r2SCAN+rVV10 gives the (110) facet of HfPdZn2 (space group F-43m) (8.9 Å film) a work function of 4.44 eV.

GGA-PBEsol predicts that the (11-20) facet of Rh3Cu (space group P-6m2) (6.7 Å film) has a work function of 4.70 eV.